According to WC, monoclinic Cu₃In₂RhO₆ in No. 12 (remark: doubtful: it includes the strain energy of another functional's geometry) has a ΔH_mix relative to CuRhO₂ (R3̄m) and CuInO₂ (R3̄m) of -5.454 meV/atom. According to DFT-PBEsol, Pt2AgAu in P2/m (remark: without LO-TO splitting) has a highest phonon wavenumber at q = 0 (without LO–TO splitting) of 204 cm⁻¹. At the DFT-PBEsol level, cubic Sr₆SnS₈ in No. 225 shows a heat of formation of -1.84 eV/atom. At the DFT-PBEsol level, CsScMnCl6 in P312 (remark: doubtful) shows an electron band mass of 5.72 m₀. According to LC-ωPBE, monoclinic Ag₃ZrF₇ in No. 8 has a mean atomic volume of 15.9 Å3/atom. At the DFT-PBEsol level, In3Al2P3As2 in Imm2 (on the lattice of In3Ga2P3As2) shows a lowest zone-center optical phonon frequency (negative if imaginary) of 49.78 cm⁻¹. When BP (F-43m) is measured, the electronic permittivity is 7.8 (300 K) and the refractive index is 3.32 (at 488 nm, 298 K, Brewster angle). At the r²SCAN+D3(BJ) level, wurtzite BP in P63mc shows a ⟨ε∞⟩ of 8.674 and a static refractive index n(0) averaged over directions of 2.945. According to DFT-PBEsol, orthorhombic In₂Ga₂AlSb₅ in No. 44 (remark: without LO-TO splitting) has a highest phonon wavenumber at q = 0 (without LO–TO splitting) of 300 cm⁻¹.